{"formula": "gas-phase reaction Al(NMe2)3 → AlH(NMe2)2 + MeN=CH2", "xc": "transition-state theory on r2SCAN-D4//PBE0-D3(BJ)", "remark": "not checked against measurements; the saddle lies below the separated products", "lg(k∞/s⁻¹) at T = 200 °C": -4.7, "lg(k∞/s⁻¹) at T = 300 °C": -1.5, "lg(k∞/s⁻¹) at T = 400 °C": 0.8}
{"formula": "the gas-phase reaction SiH3(SH) → SiH2 + H2S", "xc": "transition-state theory on ωB97M-V//PBE0-D3(BJ)", "remark": "not checked against measurements; the saddle lies below the separated products", "lg(k∞/s⁻¹) at T = 200 °C": -15.6, "lg(k∞/s⁻¹) at T = 300 °C": -10.4, "lg(k∞/s⁻¹) at T = 400 °C": -6.8}
{"formula": "the gas-phase reaction Nb(NtBu)(OtBu)3 → Nb(NtBu)(OH)(OtBu)2 + Me2C=CH2", "xc": "transition-state theory on r2SCAN-D4//PBE0-D3(BJ)", "remark": "not checked against measurements", "lg(k∞/s⁻¹) at T = 200 °C": -10.4, "lg(k∞/s⁻¹) at T = 300 °C": -6.1, "lg(k∞/s⁻¹) at T = 400 °C": -3.0}
{"formula": "gas-phase reaction S(OiPr)2 → SH(OiPr) + Me2CO", "xc": "transition-state theory on CCSD(T)//PBE0-D3(BJ)", "remark": "not checked against measurements", "lg(k∞/s⁻¹) at T = 200 °C": -10.4, "lg(k∞/s⁻¹) at T = 300 °C": -6.1, "lg(k∞/s⁻¹) at T = 400 °C": -3.2}
{"formula": "gas-phase reaction SnH3(SMe) → SnH2 + MeSH", "xc": "transition-state theory on ωB97M-V//PBE0-D3(BJ)", "remark": "not checked against measurements", "lg(k∞/s⁻¹) at T = 200 °C": -7.2, "lg(k∞/s⁻¹) at T = 300 °C": -3.6, "lg(k∞/s⁻¹) at T = 400 °C": -1.0}
{"formula": "gas-phase reaction BMe2(NHiPr) → BMe2(NH2) + propene", "xc": "transition-state theory on CCSD(T)//PBE0-D3(BJ)", "remark": "not checked against measurements", "lg(k∞/s⁻¹) at T = 200 °C": -25.5, "lg(k∞/s⁻¹) at T = 300 °C": -18.6, "lg(k∞/s⁻¹) at T = 400 °C": -13.7}
{"formula": "gas-phase reaction GaMe2(tBu) → GaHMe2 + Me2C=CH2", "xc": "transition-state theory on CCSD(T)//PBE0-D3(BJ)", "remark": "not checked against measurements", "lg(k∞/s⁻¹) at T = 200 °C": -4.8, "lg(k∞/s⁻¹) at T = 300 °C": -1.8, "lg(k∞/s⁻¹) at T = 400 °C": 0.3}
{"formula": "the gas-phase reaction Te(OEt)2 → TeH(OEt) + MeCHO", "xc": "transition-state theory on CCSD(T)//PBE0-D3(BJ)", "remark": "not checked against measurements", "lg(k∞/s⁻¹) at T = 200 °C": -7.6, "lg(k∞/s⁻¹) at T = 300 °C": -3.9, "lg(k∞/s⁻¹) at T = 400 °C": -1.2}